sodium antimonite (C2/c) was studied in r2SCAN+rVV10, where its heat of formation equals -1.65 eV per atom. Within DFT (PBE), LiCo2SnO6 (C2/m) is found to have a D_calc of 4.73 g/cm³, an E_hull (compound itself excluded from the hull) of 103 meV per atom, an atomization energy per atom of 4.63 eV per atom and a Fermi-level density of states of 0.53 per eV per atom. La₂Th₂GeS₅ (Pmn2₁) was studied in DFT (PBE), where its volume per atom equals 24.9 Å3/atom. LaYCu₂Se₄ (P3m1) was studied in r2SCAN meta-GGA, where its D_calc equals 5.73 g/cm³, its E_hull (compound itself excluded from the hull) equals 62 meV per atom and its atomization energy per atom equals 4.67 eV per atom. Within DFT (PBE), SrSeO3 (P21/m) is found to have a D_calc of 4.44 g/cm³, an E_hull (compound itself excluded from the hull) of -100 meV per atom and an atomization energy per atom of 4.61 eV per atom. Within HSE06 hybrid DFT, CaBe₃O₄ (P6̄2c) is found to have a computed smallest valence-to-conduction band separation at the same k-point of 5.47 eV. BiPt₃Se₅ (P31c) was studied in r2SCAN meta-GGA, where its ratio of Se(p) PDOS to total DOS at E_F equals 64 %. ScIrAl (P6̄2m) was studied in r2SCAN meta-GGA, where its magnetic moment equals 0.00 μB per atom. RbCuF₄ (I4/mcm) was studied in r2SCAN meta-GGA, where its maximum altermagnetic splitting ΔE_max equals 0.05 eV, its mean altermagnetic band splitting equals 0.004 eV and its energy of the lowest non-altermagnetic order relative to the lowest altermagnetic order equals 5.6 meV per magnetic atom. Within DD-r2SCANH with spin-orbit coupling, CsIrS2 (R3m) is found to have a bandgap difference (lowest direct − fundamental, DD-r2SCANH) of 0.10 eV. MgMnS₂ (C2/c) was studied in r2SCAN meta-GGA, where its D_calc equals 3.40 g/cm³, its E_hull (compound itself excluded from the hull) equals 48 meV per atom and its atomization energy per atom equals 4.06 eV per atom. Cr₂WSbO₈ (P2) was studied in r2SCAN meta-GGA, where its largest site-resolved magnetic moment equals 2.49 μB, its spontaneous magnetization equals 0.00 T, its magnitude of the spin polarization at the Fermi level equals 0.0 % and its min(E_non-FM) − E_FM equals -6 meV per magnetic atom.